Calculated properties

Sn3Hg3Dy2 (space group Pmmm, orthorhombic) / r2SCAN / lowest principal value of ρe-ph at 300 K from the r2SCAN functional: 25.81 uOhm cm
Bi4In4K3 (space group C2/m, monoclinic) / r2SCAN / lowest principal value of ρe-ph at 300 K from the r2SCAN functional: 123.67 uOhm cm / resistivity ratio of the least conductive to the most conductive direction at the r2SCAN level: 2.06 / Ziman resistivity ρe-ph at T = 77 K (r²SCAN): 40.21 uOhm cm / r2SCAN relative temperature coefficient of the electron-phonon resistivity, d(ln ρ)/dT, at 300 K: 0.338 % per K / Drude relaxation time at 300 K: 7.99 fs / intraband plasma energy at the r2SCAN level: 1.89 eV
CuCaAs2 (space group Pnma, orthorhombic) / r2SCAN / lowest principal value of ρe-ph at 300 K from the r2SCAN functional: 43.44 uOhm cm
Bi8Pt3Co (space group P2/m, monoclinic) / r2SCAN / lowest principal value of ρe-ph at 300 K from the r2SCAN functional: 16.35 uOhm cm